With r2SCAN+rVV10, we obtain for the Mössbauer hyperfine parameters of 119Sn in potassium plutonium tin sulfide K3Pu3SnS8 [#166] a chemical isomer shift of tin relative to SnO2 or CaSnO3 of 1.70 mm/s, a Sn Mössbauer ΔEQ of 0.08 mm/s, a principal EFG component Vzz at the Sn site of -0.92 ×10²¹ V/m² and an EFG asymmetry parameter η at the Sn site of 0.00.

With r2SCAN, we obtain for the Mössbauer hyperfine parameters of 119Sn in Li-Zr-Co-Sn compound LiZrCoSn [#216] a chemical isomer shift of tin relative to SnO2 or CaSnO3 of 1.36 mm/s and a Sn Mössbauer ΔEQ of 0.00 mm/s.

With r2SCAN, we obtain for the Mössbauer hyperfine parameters of 119Sn in wurtz-kesterite Li2ZnSnSe4 a chemical isomer shift of tin relative to SnO2 or CaSnO3 of 1.54 mm/s, a Sn Mössbauer ΔEQ of -0.08 mm/s, a principal EFG component Vzz at the Sn site of 0.87 ×10²¹ V/m² and an EFG asymmetry parameter η at the Sn site of 0.66.

With r2SCAN, we obtain for the Mössbauer hyperfine parameters of 119Sn in V-Al-Sn compound V12Al3Sn [#47] a chemical isomer shift of tin relative to SnO2 or CaSnO3 of 1.49 mm/s, a Sn Mössbauer ΔEQ of -0.19 mm/s, a principal EFG component Vzz at the Sn site of 2.21 ×10²¹ V/m² and an EFG asymmetry parameter η at the Sn site of 0.37.

With r2SCAN, we obtain for the Mössbauer hyperfine parameters of 119Sn in manganese tin nitride Mn7SnN2 [#123] a chemical isomer shift of tin relative to SnO2 or CaSnO3 of 1.78 mm/s, a Sn Mössbauer ΔEQ of -0.78 mm/s, a principal EFG component Vzz at the Sn site of 9.42 ×10²¹ V/m² and an EFG asymmetry parameter η at the Sn site of 0.00.

Calculations on the Mössbauer hyperfine parameters of 119Sn in Pd-Al-Sn compound Pd8AlSn2 [#71] with r2SCAN yield a chemical isomer shift of tin relative to SnO2 or CaSnO3 of 1.56 mm/s, a Sn Mössbauer ΔEQ of 0.35 mm/s, a principal EFG component Vzz at the Sn site of -4.19 ×10²¹ V/m² and an EFG asymmetry parameter η at the Sn site of 0.02.

Calculations on the Mössbauer hyperfine parameters of 119Sn in calcium rhodium tin silicide Ca2Rh5SnSi2 [#127] with r2SCAN yield a chemical isomer shift of tin relative to SnO2 or CaSnO3 of 1.51 mm/s, a Sn Mössbauer ΔEQ of -0.95 mm/s, a principal EFG component Vzz at the Sn site of 11.4 ×10²¹ V/m² and an EFG asymmetry parameter η at the Sn site of 0.00.

Calculations on the Mössbauer hyperfine parameters of 119Sn in strontium tin nitride Sr3SnN [#2] with r2SCAN+rVV10 yield a chemical isomer shift of tin relative to SnO2 or CaSnO3 of 1.89 mm/s, a Sn Mössbauer ΔEQ of -1.44 mm/s, a principal EFG component Vzz at the Sn site of 15.8 ×10²¹ V/m² and an EFG asymmetry parameter η at the Sn site of 0.80.

With r2SCAN, we obtain for the 119Sn Mössbauer spectrum of MgNiSn [P4/nmm] a chemical isomer shift of tin relative to SnO2 or CaSnO3 of 1.80 mm/s, a Sn Mössbauer ΔEQ of 0.22 mm/s, a principal EFG component Vzz at the Sn site of -2.66 ×10²¹ V/m² and an EFG asymmetry parameter η at the Sn site of 0.00.

With r2SCAN, we obtain for the Mössbauer hyperfine parameters of 119Sn in La-Au-Sn compound LaAu11Sn [#12] a chemical isomer shift of tin relative to SnO2 or CaSnO3 of 1.66 mm/s, a Sn Mössbauer ΔEQ of -0.45 mm/s, a principal EFG component Vzz at the Sn site of 5.18 ×10²¹ V/m² and an EFG asymmetry parameter η at the Sn site of 0.57.

With r2SCAN, we obtain for the 119Sn Mössbauer spectrum of Mg3Rh3Sn [R-3m] a chemical isomer shift of tin relative to SnO2 or CaSnO3 of 1.48 mm/s, a Sn Mössbauer ΔEQ of -1.22 mm/s, a principal EFG component Vzz at the Sn site of 14.7 ×10²¹ V/m² and an EFG asymmetry parameter η at the Sn site of 0.00.

Calculations on the 119Sn Mössbauer spectrum of Au3In2Sn [P21/m] with r2SCAN yield a chemical isomer shift of tin relative to SnO2 or CaSnO3 of 2.40 mm/s, a Sn Mössbauer ΔEQ of -0.31 mm/s, a principal EFG component Vzz at the Sn site of 3.71 ×10²¹ V/m² and an EFG asymmetry parameter η at the Sn site of 0.32.